Calculated properties

Within HSE06+BSE, C4H8N3O4As [P1] is found to have a binding energy Eb of the lowest-energy direct exciton of 1.669 eV, a lowest bright exciton energy of 3.148 eV and a BSE refractive index at 589 nm of 1.853.